Simulation summary

Calculations on AuHg3 (Pm-3m) with DFT-PBE yield a DOS within ~0.2 eV of EF of 0.381 states/eV per atom.
With DFT (LDA), we obtain for CrNbS4 (Cmmm) (-1.5% biaxial strain in the (001) plane) a DOS within ~0.2 eV of EF of 0.554 states/eV per atom, a spin polarisation in the vicinity of the Fermi level of 15.32 % and a highest spin moment of any atom of 2.122 μ_B.
Calculations on LaCrGe₂ (Cmcm) (+3.38% shear strain between [100] and [001]) with DFT-PBE yield a DOS within ~0.2 eV of EF of 0.564 states/eV per atom, a spin polarisation in the vicinity of the Fermi level of -9.57 %, a highest spin moment of any atom of 3.171 μ_B, an E(ε) − E(0) of 1.055 meV per atom and a tangential stress of 0.442 GPa.
Calculations on Zr₃Cu₄Ge₂ (P-62m) (+1% uniaxial strain along [1-100]) with PW91 yield a DOS within ~0.2 eV of EF of 0.374 states/eV per atom.